Calculated properties

As measured, YNbO4 (C2/c) has a density of 5.52 g/cm³.
Q: What does LDA give for yttrium orthoniobate (YNbO₄) (space group P-4m2)?
A: The cell length a is 3.514 Å, the unit cell dimension c is 5.275 Å, the mass density is 6.265 g/cc and the distance from O to its farthest first-shell neighbor is 2.530 Å.